Relaxed structures from a DFT study of interstitial Ti at the 30° Shockley partial in Ge (Fd-3m)

They can include metastable forms and reference structures, such as a clean host or a free molecule. Learned potentials proposed many of the starting structures, and made any amorphous part.

The defect in the dipole's cell (Ge576Ti, charge +2, net moment 2 μB), relaxed in r2SCAN:
577
Lattice="21.4749 -19.7064 0.976 20.3655 19.7064 -0.8394 0 0 16.0607" pbc="T T T"
Ge 12.514 9.421 -0.338
Ge 28.762 10.261 -0.286
Ge 17.222 6.144 -0.162
Ge 26.471 6.967 -0.202
Ge 26.465 9.416 -0.198
Ge 14.853 10.233 -0.216
Ge 14.882 12.702 -0.192
Ge 21.938 2.857 -0.052
Ge 17.278 3.687 -0.094
Ge 24.241 3.683 -0.08
Ge 24.171 6.136 -0.139
Ge 19.543 6.959 -0.133
Ge 19.523 9.416 -0.149
Ge 21.842 10.235 -0.145
Ge 21.851 12.693 -0.114
Ge 17.221 13.513 -0.125
Ge 24.165 13.515 -0.141
Ge 24.204 15.972 -0.075
Ge 17.284 15.974 -0.047
Ge 19.623 16.806 -0.022
Ge 19.741 -0.417 0.086
Ge 15.199 0.406 0.073
Ge 22.04 0.403 0.061
Ge 12.934 -0.426 0.154
Ge 12.97 -2.896 0.287
Ge 26.887 -2.869 0.265
Ge 29.328 -6.951 0.424
Ge 10.746 -6.297 0.461
Ge 31.663 -6.097 0.526
Ge 10.741 -3.89 0.461
Ge 31.667 -3.6 0.461
Ge 8.409 -7.013 0.586
Ge 6.14 -2.893 0.703
Ge 34.038 -2.845 0.874
Ge 6.203 -0.407 0.879
Ge 3.947 0.428 0.977
Ge 41.301 -0.429 1.11
Ge 39.017 0.412 1.167
Ge 4.236 2.886 1.204
Ge 34.273 -0.394 1.331
Ge 6.604 3.688 1.283
Ge 6.65 6.155 1.369
Ge 34.577 3.761 1.479
Ge 34.604 6.195 1.523
Ge 8.998 6.939 1.58
Ge 29.883 7.032 1.551
Ge 11.347 10.266 1.64
Ge 32.273 3.003 1.703
Ge 13.711 6.137 1.747
Ge 29.943 9.474 1.696
Ge 9.6 -0.65 1.794
Ge 11.434 2.812 1.753
Ge 13.754 3.671 1.832
Ge 27.618 6.14 1.801
Ge 16.039 6.958 1.828
Ge 16.028 9.422 1.807
Ge 25.307 10.231 1.819
Ge 25.311 12.681 1.846
Ge 18.455 2.862 1.938
Ge 25.411 2.858 1.93
Ge 20.768 3.68 1.943
Ge 27.707 3.69 1.855
Ge 20.708 6.135 1.885
Ge 23.021 6.957 1.873
Ge 22.997 9.41 1.86
Ge 18.357 10.236 1.855
Ge 18.375 12.697 1.887
Ge 20.7 13.517 1.903
Ge 30.076 -0.406 2
Ge 25.543 0.403 2.012
Ge 20.754 15.975 1.978
Ge 23.075 16.807 1.958
Ge 16.285 -0.417 2.134
Ge 23.244 -0.421 2.058
Ge 11.749 0.386 2.134
Ge 18.585 0.408 2.091
Ge 18.776 -16.822 2.187
Ge 21.096 -15.986 2.172
Ge 21.148 -13.528 2.244
Ge 21.066 -3.69 2.209
Ge 16.422 -2.873 2.225
Ge 23.379 -2.874 2.212
Ge 16.538 -12.677 2.298
Ge 23.473 -12.707 2.263
Ge 16.532 -10.229 2.328
Ge 23.484 -10.246 2.296
Ge 18.845 -9.414 2.291
Ge 25.813 -9.433 2.344
Ge 18.815 -6.96 2.279
Ge 25.798 -6.969 2.322
Ge 14.174 -6.158 2.345
Ge 21.129 -6.145 2.268
Ge 14.128 -3.704 2.292
Ge 28.081 -3.685 2.317
Ge 32.231 0.632 2.296
Ge 28.127 -6.151 2.403
Ge 9.581 -3.006 2.434
Ge 30.404 -2.832 2.395
Ge 30.493 -10.281 2.51
Ge 11.9 -9.453 2.453
Ge 11.882 -7.011 2.482
Ge 32.843 -6.954 2.569
Ge 7.251 -6.212 2.612
Ge 7.276 -3.773 2.656
Ge 35.192 -6.171 2.78
Ge 7.578 0.377 2.803
Ge 35.242 -3.703 2.863
Ge 37.61 -2.902 2.944
Ge 2.833 -0.427 2.978
Ge 0.549 0.415 3.038
Ge 37.903 -0.443 3.168
Ge 35.642 0.386 3.262
Ge 7.802 2.824 3.272
Ge 35.719 2.872 3.421
Ge 33.426 7.037 3.523
Ge 10.176 6.08 3.624
Ge 31.017 6.366 3.578
Ge 10.173 3.584 3.687
Ge 31.089 3.862 3.678
Ge 12.511 6.937 3.726
Ge 12.515 9.422 3.679
Ge 28.776 10.247 3.733
Ge 26.493 6.976 3.827
Ge 26.469 9.425 3.818
Ge 14.851 10.239 3.802
Ge 14.874 12.711 3.829
Ge 14.948 2.855 3.884
Ge 28.853 2.876 3.874
Ge 17.27 3.679 3.924
Ge 24.247 3.682 3.932
Ge 17.215 6.139 3.854
Ge 24.189 6.137 3.88
Ge 19.537 6.956 3.882
Ge 19.522 9.415 3.865
Ge 21.841 10.236 3.869
Ge 21.857 12.695 3.898
Ge 17.213 13.515 3.898
Ge 24.175 13.517 3.87
Ge 24.225 15.975 3.935
Ge 28.893 0.401 3.985
Ge 21.944 2.859 3.96
Ge 17.269 15.977 3.98
Ge 19.606 16.805 4.001
Ge 19.791 -0.414 4.088
Ge 26.624 -0.421 4.075
Ge 15.074 0.404 4.122
Ge 22.09 0.406 4.064
Ge 22.226 -16.82 4.171
Ge 17.654 -15.986 4.225
Ge 24.564 -15.988 4.196
Ge 17.594 -3.691 4.233
Ge 24.556 -3.698 4.244
Ge 19.897 -2.868 4.205
Ge 12.766 -0.451 4.232
Ge 17.693 -13.532 4.269
Ge 24.623 -13.527 4.275
Ge 20.005 -12.697 4.263
Ge 26.962 -12.715 4.342
Ge 19.999 -10.239 4.295
Ge 15.377 -9.411 4.344
Ge 22.32 -9.424 4.3
Ge 15.347 -6.96 4.342
Ge 22.293 -6.966 4.285
Ge 24.616 -6.156 4.313
Ge 17.655 -6.144 4.287
Ge 12.972 -2.898 4.309
Ge 26.872 -2.87 4.284
Ge 13.072 -10.238 4.44
Ge 26.987 -10.246 4.366
Ge 29.333 -6.951 4.438
Ge 29.326 -9.435 4.488
Ge 10.698 -6.163 4.484
Ge 31.673 -6.102 4.537
Ge 10.683 -3.701 4.492
Ge 31.686 -3.607 4.471
Ge 8.406 -7.01 4.601
Ge 6.183 -2.923 4.708
Ge 6.401 -0.456 4.824
Ge 34.079 -2.872 4.873
Ge 4.099 0.408 4.941
Ge 32.294 0.523 4.853
Ge 41.231 -0.429 5.171
Ge 38.944 0.409 5.244
Ge 4.258 2.876 5.207
Ge 34.473 -0.437 5.251
Ge 6.618 3.679 5.278
Ge 6.659 6.149 5.373
Ge 34.636 3.732 5.476
Ti 32.264 5.385 5.622
Ge 34.679 6.25 5.572
Ge 9.004 6.938 5.59
Ge 32.327 2.817 5.658
Ge 29.911 7.051 5.721
Ge 29.946 9.488 5.739
Ge 11.346 10.268 5.656
Ge 11.403 2.794 5.783
Ge 13.7 6.124 5.767
Ge 27.637 6.146 5.836
Ge 16.032 6.95 5.844
Ge 16.026 9.415 5.82
Ge 25.303 10.23 5.836
Ge 30.232 -0.392 5.92
Ge 13.737 3.653 5.852
Ge 27.691 3.697 5.873
Ge 20.708 6.136 5.895
Ge 23.018 6.956 5.883
Ge 22.995 9.409 5.873
Ge 18.356 10.231 5.869
Ge 18.379 12.692 5.898
Ge 25.304 12.679 5.867
Ge 20.705 13.516 5.914
Ge 18.46 2.863 5.95
Ge 25.399 2.861 5.952
Ge 20.77 3.681 5.955
Ge 20.762 15.974 5.985
Ge 23.086 16.808 5.963
Ge 16.323 -0.418 6.099
Ge 23.218 -0.421 6.108
Ge 18.613 0.41 6.073
Ge 25.509 0.407 6.083
Ge 18.765 -16.825 6.218
Ge 21.088 -15.986 6.196
Ge 21.064 -3.689 6.227
Ge 16.428 -2.873 6.232
Ge 23.375 -2.874 6.231
Ge 21.141 -13.527 6.267
Ge 16.619 -12.652 6.31
Ge 23.466 -12.702 6.283
Ge 16.532 -10.203 6.349
Ge 23.484 -10.241 6.312
Ge 18.852 -9.409 6.311
Ge 18.814 -6.955 6.3
Ge 25.804 -6.962 6.337
Ge 21.128 -6.145 6.287
Ge 14.136 -3.705 6.314
Ge 28.094 -3.671 6.328
Ge 11.574 0.359 6.257
Ge 11.898 -9.442 6.446
Ge 25.815 -9.428 6.361
Ge 11.888 -7.006 6.444
Ge 14.183 -6.158 6.356
Ge 28.137 -6.141 6.415
Ge 30.431 -2.824 6.399
Ge 30.494 -10.282 6.525
Ge 32.838 -6.952 6.591
Ge 7.243 -6.218 6.633
Ge 9.547 -2.995 6.583
Ge 7.253 -3.781 6.704
Ge 35.183 -6.165 6.807
Ge 35.227 -3.694 6.906
Ge 2.901 -0.424 6.934
Ge 7.391 0.415 6.926
Ge 37.588 -2.894 6.974
Ge 0.615 0.415 7.008
Ge 37.749 -0.424 7.238
Ge 9.529 -0.643 7.258
Ge 7.766 2.847 7.306
Ge 35.445 0.438 7.363
Ge 35.677 2.902 7.499
Ge 10.167 6.085 7.644
Ge 10.154 3.591 7.708
Ge 31.149 3.645 7.736
Ge 12.505 6.938 7.742
Ge 33.47 7.077 7.658
Ge 12.514 9.421 7.693
Ge 31.121 6.203 7.79
Ge 26.475 6.97 7.844
Ge 26.462 9.419 7.833
Ge 14.853 10.233 7.815
Ge 28.758 10.265 7.752
Ge 14.882 12.703 7.839
Ge 14.963 2.855 7.896
Ge 28.843 2.885 7.878
Ge 17.278 3.687 7.936
Ge 17.222 6.145 7.867
Ge 24.174 6.137 7.894
Ge 19.542 6.959 7.896
Ge 19.523 9.416 7.881
Ge 21.841 10.236 7.885
Ge 21.851 12.693 7.916
Ge 17.221 13.513 7.906
Ge 24.165 13.516 7.889
Ge 29.069 0.436 7.956
Ge 21.936 2.858 7.977
Ge 24.237 3.685 7.952
Ge 17.284 15.974 7.986
Ge 24.204 15.972 7.955
Ge 19.623 16.806 8.009
Ge 19.743 -0.415 8.117
Ge 26.757 -0.417 8.06
Ge 15.199 0.407 8.103
Ge 22.041 0.404 8.093
Ge 22.241 -16.82 8.181
Ge 17.633 -15.988 8.249
Ge 24.578 -15.99 8.2
Ge 19.89 -2.869 8.222
Ge 12.935 -0.425 8.184
Ge 17.677 -13.532 8.332
Ge 24.63 -13.529 8.283
Ge 19.995 -12.699 8.285
Ge 20 -10.24 8.316
Ge 22.321 -9.422 8.317
Ge 22.3 -6.963 8.301
Ge 17.647 -6.14 8.307
Ge 24.623 -6.15 8.328
Ge 17.587 -3.686 8.251
Ge 24.564 -3.69 8.258
Ge 12.97 -2.895 8.318
Ge 26.888 -2.869 8.298
Ge 26.97 -12.723 8.351
Ge 26.988 -10.252 8.38
Ge 15.376 -9.409 8.377
Ge 15.339 -6.959 8.363
Ge 13.054 -10.19 8.456
Ge 29.326 -9.436 8.503
Ge 29.327 -6.952 8.456
Ge 10.746 -6.294 8.494
Ge 10.741 -3.887 8.491
Ge 31.668 -3.6 8.498
Ge 8.408 -7.01 8.615
Ge 31.663 -6.097 8.557
Ge 6.14 -2.893 8.733
Ge 34.039 -2.842 8.909
Ge 6.203 -0.408 8.908
Ge 3.947 0.428 9.007
Ge 41.298 -0.429 9.14
Ge 39.014 0.412 9.203
Ge 4.235 2.886 9.234
Ge 6.604 3.687 9.313
Ge 34.263 -0.394 9.382
Ge 6.649 6.154 9.399
Ge 34.576 3.764 9.539
Ge 34.61 6.197 9.613
Ge 8.998 6.939 9.611
Ge 29.942 9.483 9.728
Ge 11.347 10.266 9.671
Ge 9.6 -0.65 9.824
Ge 11.434 2.812 9.784
Ge 32.28 2.994 9.786
Ge 13.711 6.137 9.777
Ge 27.625 6.145 9.841
Ge 29.898 7.045 9.769
Ge 16.028 9.422 9.837
Ge 13.754 3.671 9.862
Ge 27.698 3.695 9.903
Ge 20.706 6.136 9.913
Ge 16.039 6.958 9.858
Ge 23.018 6.957 9.904
Ge 22.996 9.411 9.889
Ge 18.357 10.236 9.885
Ge 25.306 10.232 9.852
Ge 18.375 12.697 9.917
Ge 25.31 12.682 9.876
Ge 20.7 13.517 9.934
Ge 25.546 0.405 10.049
Ge 18.455 2.863 9.968
Ge 25.405 2.859 9.959
Ge 20.767 3.681 9.973
Ge 20.754 15.975 10.008
Ge 23.076 16.807 9.988
Ge 23.246 -0.421 10.09
Ge 30.09 -0.4 10.051
Ge 18.585 0.409 10.122
Ge 18.775 -16.822 10.23
Ge 21.095 -15.987 10.203
Ge 21.067 -3.689 10.24
Ge 23.38 -2.874 10.244
Ge 16.285 -0.416 10.165
Ge 11.748 0.386 10.164
Ge 21.146 -13.528 10.281
Ge 16.542 -12.676 10.348
Ge 23.471 -12.707 10.294
Ge 23.484 -10.246 10.327
Ge 18.846 -9.413 10.326
Ge 18.816 -6.959 10.312
Ge 21.13 -6.144 10.299
Ge 14.129 -3.702 10.324
Ge 16.423 -2.871 10.257
Ge 16.534 -10.227 10.371
Ge 25.813 -9.433 10.374
Ge 25.799 -6.97 10.354
Ge 14.176 -6.155 10.381
Ge 28.127 -6.15 10.435
Ge 28.083 -3.684 10.351
Ge 30.404 -2.829 10.429
Ge 32.241 0.63 10.394
Ge 30.493 -10.281 10.541
Ge 11.897 -9.439 10.504
Ge 11.882 -7.001 10.516
Ge 9.581 -3.005 10.465
Ge 32.843 -6.954 10.601
Ge 7.25 -6.211 10.643
Ge 7.276 -3.773 10.686
Ge 35.192 -6.17 10.811
Ge 7.578 0.376 10.832
Ge 35.241 -3.703 10.898
Ge 37.61 -2.901 10.977
Ge 2.833 -0.427 11.008
Ge 0.55 0.415 11.068
Ge 37.899 -0.444 11.203
Ge 35.643 0.393 11.302
Ge 7.802 2.824 11.302
Ge 35.713 2.877 11.488
Ge 33.433 7.024 11.615
Ge 10.173 3.584 11.717
Ge 31.089 3.88 11.74
Ge 10.176 6.08 11.655
Ge 31.104 6.285 11.732
Ge 12.515 9.422 11.709
Ge 12.511 6.937 11.756
Ge 26.47 9.424 11.847
Ge 14.851 10.239 11.832
Ge 28.778 10.249 11.772
Ge 14.948 2.856 11.915
Ge 28.863 2.881 11.901
Ge 17.214 6.139 11.884
Ge 24.184 6.137 11.909
Ge 19.535 6.956 11.911
Ge 26.485 6.974 11.863
Ge 19.522 9.415 11.895
Ge 21.841 10.236 11.9
Ge 14.874 12.71 11.86
Ge 21.858 12.694 11.929
Ge 17.214 13.515 11.928
Ge 24.175 13.517 11.901
Ge 28.899 0.411 12.028
Ge 21.944 2.86 11.991
Ge 17.271 3.679 11.955
Ge 24.245 3.683 11.964
Ge 17.27 15.975 12.01
Ge 24.225 15.975 11.965
Ge 19.607 16.805 12.031
Ge 19.791 -0.413 12.118
Ge 26.633 -0.42 12.109
Ge 22.089 0.406 12.095
Ge 22.225 -16.82 12.203
Ge 24.564 -15.988 12.226
Ge 19.897 -2.868 12.235
Ge 15.073 0.404 12.152
Ge 17.645 -15.98 12.259
Ge 17.685 -13.524 12.331
Ge 24.623 -13.527 12.306
Ge 19.998 -12.698 12.298
Ge 19.999 -10.241 12.329
Ge 22.319 -9.424 12.331
Ge 22.294 -6.967 12.317
Ge 24.616 -6.156 12.344
Ge 17.655 -6.144 12.32
Ge 17.595 -3.691 12.264
Ge 24.557 -3.698 12.276
Ge 12.971 -2.897 12.341
Ge 26.872 -2.868 12.316
Ge 12.766 -0.451 12.263
Ge 26.962 -12.715 12.372
Ge 26.987 -10.246 12.397
Ge 15.374 -9.411 12.386
Ge 15.349 -6.962 12.375
Ge 13.076 -10.253 12.47
Ge 29.326 -9.435 12.519
Ge 29.334 -6.952 12.469
Ge 10.697 -6.162 12.521
Ge 10.682 -3.7 12.524
Ge 31.687 -3.606 12.504
Ge 8.404 -7.01 12.633
Ge 31.673 -6.1 12.567
Ge 6.184 -2.924 12.739
Ge 34.077 -2.864 12.904
Ge 6.402 -0.457 12.854
Ge 4.1 0.407 12.971
Ge 32.312 0.626 12.959
Ge 41.233 -0.429 13.201
Ge 4.258 2.876 13.237
Ge 34.451 -0.431 13.281
Ge 38.949 0.412 13.273
Ge 6.618 3.679 13.308
Ge 6.659 6.149 13.403
Ge 34.59 3.777 13.507
Ge 32.3 2.979 13.633
Ge 34.604 6.212 13.586
Ge 9.004 6.938 13.62
Ge 11.346 10.268 13.687
Ge 11.403 2.794 13.814
Ge 13.7 6.124 13.797
Ge 29.938 7.028 13.757
Ge 29.944 9.464 13.768
Ge 13.737 3.653 13.883
Ge 27.694 3.702 13.899
Ge 20.705 6.136 13.926
Ge 27.651 6.154 13.857
Ge 16.032 6.95 13.875
Ge 23.014 6.956 13.912
Ge 16.026 9.415 13.85
Ge 22.996 9.409 13.903
Ge 18.357 10.23 13.9
Ge 25.305 10.229 13.866
Ge 18.38 12.691 13.928
Ge 25.304 12.678 13.898
Ge 20.705 13.515 13.945
Ge 30.262 -0.377 13.951
Ge 18.461 2.863 13.981
Ge 25.404 2.863 13.981
Ge 20.771 3.681 13.987
Ge 20.763 15.974 14.015
Ge 23.087 16.808 13.994
Ge 16.323 -0.419 14.129
Ge 23.217 -0.421 14.138
Ge 18.613 0.41 14.103
Ge 25.506 0.408 14.11
Ge 18.764 -16.822 14.248
Ge 21.087 -15.985 14.226
Ge 21.141 -13.526 14.298
Ge 16.541 -12.677 14.346
Ge 23.466 -12.701 14.314
Ge 23.484 -10.24 14.343
Ge 18.844 -9.413 14.341
Ge 18.814 -6.96 14.33
Ge 21.126 -6.146 14.317
Ge 14.135 -3.707 14.344
Ge 21.064 -3.69 14.257
Ge 16.427 -2.873 14.262
Ge 23.374 -2.874 14.261
Ge 11.574 0.359 14.288
Ge 16.534 -10.229 14.379
Ge 25.815 -9.427 14.392
Ge 25.806 -6.962 14.367
Ge 14.18 -6.16 14.386
Ge 28.138 -6.138 14.444
Ge 28.099 -3.667 14.358
Ge 30.434 -2.811 14.426
Ge 11.896 -9.454 14.477
Ge 11.888 -7.017 14.475
Ge 30.494 -10.282 14.555
Ge 32.838 -6.952 14.62
Ge 9.547 -2.996 14.615
Ge 7.243 -6.219 14.665
Ge 7.254 -3.782 14.736
Ge 35.183 -6.164 14.838
Ge 35.228 -3.694 14.93
Ge 37.589 -2.893 15.002
Ge 2.902 -0.425 14.965
Ge 0.617 0.415 15.037
Ge 7.391 0.414 14.957
Ge 9.529 -0.644 15.289
Ge 37.754 -0.425 15.265
Ge 7.765 2.847 15.336
Ge 35.454 0.441 15.375
Ge 35.671 2.906 15.49
Ge 33.439 7.023 15.609
Ge 10.154 3.591 15.739
Ge 31.147 3.693 15.711
Ge 10.167 6.085 15.674
Ge 31.156 6.151 15.685
Ge 12.505 6.938 15.773
Ge 14.963 2.854 15.927
Ge 28.862 2.885 15.898
Ge 29.059 0.437 15.966
Ge 26.753 -0.419 16.085
Ge 22.241 -16.819 16.209
Ge 24.578 -15.99 16.23
Ge 17.625 -15.983 16.275
Ge 17.672 -13.525 16.337
Ge 24.631 -13.529 16.313
Ge 19.989 -12.7 16.313
Ge 19.999 -10.242 16.342
Ge 22.319 -9.423 16.347
Ge 22.299 -6.964 16.33
Ge 17.643 -6.144 16.335
Ge 17.586 -3.689 16.28
Ge 24.564 -3.691 16.287
Ge 19.888 -2.87 16.252
Ge 26.97 -12.723 16.381
Ge 26.989 -10.252 16.409
Ge 15.367 -9.419 16.395
Ge 15.337 -6.969 16.39
Ge 24.622 -6.15 16.358
Ge 13.057 -10.237 16.477
Ge 29.326 -9.436 16.533
